Computed values

According to r²SCAN+rVV10, Zr-doped monoclinic HfO2 (P21/c, 25% of cation sites) with the dopants successively filling adjacent cation planes perpendicular to the a axis of the polar phase (unstrained Hf24Zr8O64 supercell) has a mean Bader charge of Zr of 2.69 e, a mean Bader charge of Hf of 2.72 e and a mean Bader charge of O of -1.36 e.
According to LAK on r²SCAN geometries, an O atom (bonded to 1 In and 2 Ga; 1.66 Å from the defect) at interstitial H (charge +1; as a hydroxyl; nearest metals Zn at 2.3 Å, Zn at 2.4 Å, Ga at 2.5 Å, Ga at 2.8 Å and In at 3.2 Å) in amorphous InGaZnO4 (cooled at 270 K/ps) (remark: such values missed their lab check; a learned potential made the glass) has a quadrupole coupling C_Q of ¹⁷O of 4.86 MHz.
At the r²SCAN+rVV10//rev-vdW-DF2 level, cyclo[C(C(C)(CH3))CHCHC(CO)CHCH](ads) → cyclo[C(C(C)(CH2))CHCHC(CO)CHCH](ads) + H(ads) on Ru(10-11) (remark: not checked against measurements) shows a reaction energy (each species adsorbed separately) of -0.49 eV.
At the LDA level, Pca2₁ Hf0.5Zr0.5O2 ((001) thin film, in-plane biaxial strain +1%, one Hf16Zr16O64 quasirandom supercell, homogeneous ferroelectric switching along the Pbcm path in which O²⁻ penetrates the cation planes) (remark: not checked against measurements) shows a switching barrier of 146.4 meV per formula unit and a spontaneous polarization (half the charge switched along c) of 67.3 μC/cm².
According to r2SCAN, hexagonal LuRu3B2 [P6/mmm, #191] (structure optimized with r2SCAN) has a product ρλ of resistivity and mean free path (constant mean free path, along a) of 13.3 ×10⁻¹⁶ Ω m², a product ρλ of resistivity and mean free path (constant mean free path, along c) of 8.41 ×10⁻¹⁶ Ω m² and a product ρλ of resistivity and mean free path (constant mean free path, from the conductivity's mean over directions) of 11.1 ×10⁻¹⁶ Ω m².
According to HSE06 ΔSCF on r²SCAN geometries, an O atom (neighbours Ga at 1.92 Å (which has 5 O), In at 2.15 Å (4 O), In at 2.16 Å (6 O), In at 2.31 Å (6 O); 2.29 Å from the defect) at an O vacancy holding one H (charge +1; as H on metal; the missing O was bonded to 3 In; nearest metals In at 1.9 Å, In at 2.2 Å, In at 2.8 Å, In at 3.3 Å and In at 3.6 Å) in amorphous phase of In-Ga-Zn-O with 10:1:1 cation stoichiometry (remark: not checked against measurements; a learned potential made the glass; without the cell's charged background, about 0.2 eV higher per unit of positive charge) has a core-level O 1s binding-energy shift (relative to its element's mean in the defect-free film) of 0.33 eV.
At the RPBE on rescaled PBEsol geometries level, the step along [010] on the (100) surface of Cu [Fm-3m] (unreconstructed, one layer high, from the vicinal (301) surface with terraces 5.3 Å wide) (remark: such dipoles came out smaller than the few measured ones) shows a step dipole moment per period (positive if it lowers the work function) of 0.073 D.
According to transition-state theory on rev-vdW-DF2//r²SCAN+rVV10, MoOCl4 adsorbed on a full inhibitor layer of ethanol (bound by EtOH → C2H5O* + ½ H2; 6.7 per nm²), less one molecule per cell, on bare W(110) slab (A = 1.48 nm² per cell) (remark: not checked against measurements; the inhibitors move aside, over an unknown barrier; the reference layer relaxed to a lower form; with estimated vibrations) has a Arrhenius activation energy of molecular desorption (400 °C) of 3.50 eV, a log10 of the rate constant of molecular desorption in s⁻¹ (250 °C) of -15.8, a log10 of the rate constant of molecular desorption in s⁻¹ (400 °C) of -8.2 and a log10 of the rate constant of molecular desorption in s⁻¹ (550 °C) of -3.5.
At the r²SCAN on PBEsol geometries level, substitutional Ga on the Ir site at the 1/2⟨110⟩ edge dislocation in cubic Ir [Fm-3m, #225] (1/2⟨110⟩(111) slip system, dislocation line along ⟨112⟩, one defect every 9.4 Å along the dislocation) (remark: this method missed its lab check in other metals) shows a binding energy to the dislocation (positive if they attract) of 0.68 eV.
At the r²SCAN + transition-state theory level, V_O in a-In-Ga-Zn-O (In:Ga:Zn = 1:1:2) (model 3 (162 atoms/cell)) (remark: a learned potential made the glass; not checked against measurements) shows a log10 of the defect's diffusivity in cm²/s (charge +2, at 100 °C) of -18.6, a log10 of the defect's diffusivity in cm²/s (charge +2, at 200 °C) of -14.7, a log10 of the defect's diffusivity in cm²/s (charge +2, at 300 °C) of -12.3 and a log10 of the defect's diffusivity in cm²/s (charge +2, at 400 °C) of -10.7.
According to r²SCAN+rVV10, Mg-doped layered hexagonal ZnO (33.3% of cation sites, layers held flat) (in-plane cell vectors of the wurtzite phase's (0001) plane scaled by +2% biaxial strain, one special quasi-random Zn32Mg16O48 cell) has an effective coordination number of Zn of 3.7, a mean bond length of Zn of 1.941 Å, an effective coordination number of Mg of 4.2, a mean bond length of Mg of 1.961 Å, an effective coordination number of O of 3.8 and a mean bond length of O of 1.949 Å.
According to r²SCAN ΔSCF on r²SCAN+rVV10 geometries, a C atom (in CHO2; bonded to H and 2 O) of reacted HCOOH (split into CHO2 (on Si) and H (on O)) on dried a-SiO2 slab with a free OH coverage of 1.4 nm⁻² and strained Si exposed at the surface (θ = 0.69 nm⁻²) (remark: not checked against measurements; one small patch, and a learned potential made the glass; the surface is metastable, as it has a lower form; other products may be lower; less sure, as electrons probably drifted into a level that the hole pulls down) has a core-level C 1s binding-energy shift (relative to C bonded to H and 2 O in gaseous HCOOH) of -0.20 eV and a final-state (screening) part of the C 1s shift (relative to C bonded to H and 2 O in gaseous HCOOH) of -1.22 eV.
At the PBEsol ΔSCF on r²SCAN+rVV10 geometries level, an F atom (bonded to 2 Hf of the surface) of reacted F2 (split into 2 × F (on Hf)) on fluorinated monoclinic HfO2(-111), with 18.3 F per nm² (coverage 0.76 per nm²) (remark: not checked against measurements; the surface is metastable, as it has a lower form; other products may be lower) shows a core-level F 1s binding-energy shift (relative to F bonded to F in gaseous F2) of -4.32 eV.
At the r²SCAN+rVV10 level, the reaction Si-O + H2O → Si-OH + H-O of one molecule with one Si-O bond in organosilicate glass (SiCOH) with CH2 as a quarter of its bridges (modelled as Si32C16O48H32) (at one 1.64 Å bond picked as typical, with the attacked Si bonded to 2 O and 2 C, and the leaving O to 2 Si at an angle of 131° to the bond) (remark: not checked against measurements; the glass is a bond-switching model) shows an energy of the molecule beside the bond before it reacts (relative to the free gas and the empty glass) of -0.59 eV.
According to a collision-limit estimate on ωB97M(2)//PBE0-D3(BJ), the gas-phase reaction AgCl(NH3) → AgCl + NH3 (remark: not checked against measurements) has a log10 of an upper bound on the high-pressure rate constant in s⁻¹ (200 °C) of 2.9, a log10 of an upper bound on the high-pressure rate constant in s⁻¹ (300 °C) of 5.4 and a log10 of an upper bound on the high-pressure rate constant in s⁻¹ (400 °C) of 7.1.
At the r²SCAN on r²SCAN+rVV10 geometries level, the reaction Si-O + NH3 → Si-NH2 + H-O of one molecule with one Si-O bond in amorphous silicon oxycarbide with 9% C and no H (modelled as Si42C10O64) (at one 1.61 Å bond picked as typical, with the attacked Si bonded to 4 O, and the leaving O to 2 Si at an angle of 129° to the bond) (remark: not checked against measurements; the glass is a bond-switching model) shows an energy of the molecule beside the bond before it reacts (relative to the free gas and the empty glass) of -0.26 eV.
At the HISS level, a-InGaZnO (In:Ga:Zn = 2:2:1) with one O atom replaced by N (3-fold O site, pre-defect distances 1.82/1.86 Å to Ga and 1.95 Å to Zn) (remark: a learned potential made the glass; not checked against measurements, and a related check on crystals missed; one site in one model) shows a transition level below conduction band (+1/-1) of 0.85 eV and a transition level above valence band (+1/-1) of 2.54 eV.
At the PBEsol + dilute-defect thermodynamics with r²SCAN vibrations level, an Al self-interstitial in cubic Al2Lu [Fd-3m, #227] (most favourable hollow-site position identified, excluding dumbbell configurations) (remark: not checked against measurements) shows a log10 of the equilibrium concentration per lattice site at 400 °C (stoichiometric crystal) of -25.9, a log10 of the equilibrium concentration per lattice site at 400 °C (0.2 at.% excess Al) of -23.5 and a log10 of the equilibrium concentration per lattice site at 400 °C (0.2 at.% excess Lu) of -28.4.
According to PBEsol on r²SCAN+rVV10 geometries, Ca3Zr2O7 in the Ruddlesden-Popper structure ((001) film at -2% biaxial strain, space group Cmc21, the ideal Ruddlesden-Popper cell's axes a ≤ b) (remark: not checked against measurements) has a mean Born effective charge of Ca along a of 2.36 e, a mean Born effective charge of Ca along b of 2.36 e, a mean Born effective charge of Ca along c of 2.50 e, a mean Born effective charge of Zr along a of 5.81 e, a mean Born effective charge of Zr along b of 5.81 e and a mean Born effective charge of Zr along c of 5.17 e.
According to r²SCAN with HSE06 band edges, As replacing Al in monoclinic ordered Sc0.125Al0.875N [Cm, #8] (atomically ordered alloy, substitution at the 2a Wyckoff site, 4 neighbouring N atoms, average site–N distance 1.91 Å, atoms exchanged with the pure elements) (remark: not checked against measurements) has a formation energy with Fermi level in mid gap of 5.31 eV and a most stable charge with Fermi level in mid gap of 2 e.
According to B2GP-PLYP-D3(BJ)//ωB97X-D3(BJ), dissociative ionization of gaseous CrOBr3 into CrOBr2 + Br⁺ + 2 e⁻ by electron impact (remark: not checked against measurements; spin-contaminated) has a thermochemical threshold energy at 0 K of 13.17 eV.
At the transition-state theory on r²SCAN+rVV10 level, MoCl5 adsorbed on amorphous Ta2O5 with 4.7×10¹⁴ OH/cm² (A = 1.27 nm² per cell) (remark: not checked against measurements; includes a surface proton's move; one patch of a glass that a learned potential made; the slab has a lower form) shows a Arrhenius activation energy of molecular desorption (250 °C) of 2.45 eV, a log10 of the prefactor of molecular desorption in s⁻¹ (250 °C) of 18.1, a log10 of the rate constant of molecular desorption in s⁻¹ (150 °C) of -11.1, a log10 of the rate constant of molecular desorption in s⁻¹ (250 °C) of -5.5, a log10 of the rate constant of molecular desorption in s⁻¹ (350 °C) of -1.7 and a log10 of the rate constant of molecular desorption in s⁻¹ (450 °C) of 1.0.
According to scalar-relativistic Hartree-Fock, a free pair of neutral fluorine and xenon atoms (pair energy minus the sum of the isolated-atom energies, lowest state found) (remark: not checked against measurements) has an interaction energy (0.2 Å apart) of 8781.8 eV, an interaction energy (0.25 Å apart) of 5413.3 eV, an interaction energy (0.3 Å apart) of 3586.1 eV, an interaction energy (0.35 Å apart) of 2506.0 eV, an interaction energy (0.4 Å apart) of 1793.9 eV and an interaction energy (0.45 Å apart) of 1299.5 eV.
According to HSE06-D3//r²SCAN+rVV10, EtSH/AlN(10-10) (clean surface) (coverage 1.08 per nm², reacted: split into C2H5S (on Al) and H (on N), 1 S-H bond opened) (remark: not checked against measurements; other products may be lower) has a reactive adsorption energy from the gas (negative if exothermic) of -3.29 eV.
At the BEEF-vdW on rescaled rev-vdW-DF2 geometries level, the CoAl(110) slab with one In atom substituted at the Co site 2.1 Å below its Al/Co-terminated surface (remark: the same calculation in rev-vdW-DF2 missed its lab check on pure metals; metastable, as a structure with a displaced host atom lies over 1 eV lower) shows a substitution energy (In taken from gaseous InH3 minus 3/2 H2, Co returned to ferromagnetic solid Co) of 0.67 eV and a segregation energy (from the like site 4.1 Å deep, negative if this site is favored) of -1.02 eV.
According to transition-state theory on ωB97M-V//r²SCAN+rVV10, the reaction AsH3(g) + H* → AsH2* + H2(g) (exchange with a surface group; the two bonds swap partners) at a surface Si atom on H/Si(001)-(2×1) (A = 2.36 nm² per surface cell) (remark: not checked against measurements) has a log10 of the rate of crossing the barrier in s⁻¹ (from the gas at 1 Torr, per free site, 400 °C) of -13.5, a log10 of the rate of crossing the barrier in s⁻¹ (from the gas at 1 Torr, per free site, 600 °C) of -9.7, a log10 of the rate of crossing the barrier in s⁻¹ (from the gas at 1 Torr, per free site, 800 °C) of -7.2, a log10 of the rate of crossing the barrier in s⁻¹ (from the gas at 1 Torr, per free site, 1000 °C) of -5.5, a log10 of the rate constant of crossing the barrier in s⁻¹ (from the adsorbed state, 400 °C) of -5.7 and a log10 of the rate constant of crossing the barrier in s⁻¹ (from the adsorbed state, 600 °C) of -1.6.
According to rev-vdW-DF2, the reaction MoO2(NH2)Cl* → MoO2Cl* + NH2* on Mo/N-terminated β-Mo2N(001) (remark: this method puts whole depositions too far uphill) has a reaction energy (each species adsorbed separately) of 0.79 eV.
At the r2SCAN level, NiAl (CsCl prototype), Σ3 (111)[1-10] symmetric tilt grain boundary, Ti on Ni site (1 solute atom per 0.57 nm²) (remark: not checked against measurements) shows a segregation energy from a substitutional site in bulk NiAl (negative if bound) (most stable site) of -0.71 eV.
According to scalar-relativistic CCSD(T), a free pair of neutral aluminum and argon atoms (pair energy minus the sum of the isolated-atom energies, lowest state found) (remark: not checked against measurements; less sure, as one determinant describes the pair poorly) has an interaction energy (0.3 Å apart) of 2109.2 eV.
At the LAK + Boltzmann transport with a constant mean free path level, cubic Ru2NbAl [Fm-3m, #225] (structure optimized with r2SCAN) (remark: the same calculation in r2SCAN missed its lab check; its Fermi surface is small, so slight doping could change this greatly; it has a gap, or nearly one, in some functional, so may be no metal) shows an ordinary weak-field Hall coefficient at 295 K (negative if electron-like) of -93.9 ×10⁻¹⁰ m³/C.
According to DD-RSH-CAM, B replacing O in rutile GeO2 (remark: a charge may not be stable; the host's gap may be too wide) has a transition level above valence band (+3/+2) of 3.90 eV, a transition level below conduction band (+3/+2) of 1.34 eV, a transition level above valence band (+2/+1) of 3.98 eV and a transition level below conduction band (+2/+1) of 1.25 eV.
At the r²SCAN+rVV10 level, wurtzite GaN alloyed with Be and Si at 8.33% and 8.33% of the cation sites, respectively (zero stress, one Ga40Be4Si4N48 special quasirandom structure (SQS)) shows an effective coordination number of N of 3.8 and a mean bond length of N of 1.902 Å.